Computed values

formula  space group  system  functional  result  observed
LiCoPd2  Fm-3m  -  DFT (r2SCAN)  net moment 0.00 μB/atom  -
monoclinic La2I5  No. 11  -  r2SCAN+rVV10  density 5.41 g/cm³; energy above competing phases -6 meV/atom; cohesive energy 3.97 eV/atom  -
orthorhombic PtMnF8  No. 44  -  DFT (PBE)  density 5.10 g/cm³; energy above competing phases 1 meV/atom; cohesive energy 3.62 eV/atom  -
hexagonal silicon pyrophosphate (SiP2O7)  No. 176  -  DFT (r2SCAN)  density 2.89 g/cm³; energy above competing phases 6 meV/atom; cohesive energy 5.63 eV/atom  SiP2O7 (AIII, monoclinic, P21/c): density = 3.046 g/cm³ (single crystal, X-ray density, X-ray diffraction)
orthorhombic HfCuTlSe3  No. 63  -  DFT (r2SCAN)  volume 23.9 Å³/atom  -
monoclinic In2PdI8  No. 12  -  rev-vdW-DF2  net moment 0.00 μB/atom  -
Rb3ZnP2H  Cm  start: HSE06  derived from G₀W₀@HSE06  widening of HSE06's gap by G0W0 0.91 eV  -
tetragonal U2SbN2  No. 139  -  DFT (PBE)  energy of formation -1.18 eV/atom  -
Li4CrBr6F  F-43m  -  r2SCAN+U  volume 25.2 Å³/atom  -
cubic stannane (SnH4)  No. 227  -  rev-vdW-DF2  energy of formation 0.24 eV/atom  -
trigonal Rh2ZnCsTe6  No. 162  -  DFT (r2SCAN)  volume 35.8 Å³/atom  -
cubic Co4MgTh  No. 216  -  DFT (r2SCAN)  density 9.14 g/cm³; energy above competing phases 73 meV/atom; cohesive energy 4.43 eV/atom; states at Fermi level 1.43 per eV per atom  -
zincblende copper(I) bromide  -  -  DFT (r2SCAN)  energy of formation -0.33 eV/atom  formation enthalpy = -106.5 kJ/mol, or -0.55181 eV/atom (298 K)
monoclinic FeCd2O4  No. 14  -  r2SCAN+U  largest atomic moment 3.36 μB; magnetisation 0.00 T; lead of parallel spins over the best other order -35 meV per magnetic atom  -
Cs2Rb2KF5  P42/m  -  DFT (PBEsol)  energy of formation -2.65 eV/atom  -
orthorhombic Zr2In2MgS8  No. 44  -  DFT (r2SCAN)  volume 23.5 Å³/atom  -
hexagonal AlOs3Lu2  No. 194  -  DFT (r2SCAN)  volume 17.4 Å³/atom  -